Simulation summary

| Crystal | Symmetry | Functional | Atomic volume [Å³ per atom] |
|---|---|---|---|
| MoN2Ta | P-6m2, no. 187 | GGA-PBE | 10.6 |